DFT results

Calculations on CoIrNi$_6$Ge$_4$Si$_4$ in Pm with PET-OMat-S (machine-learned potential) yield a bulk modulus B$_0$ of 157 GPa.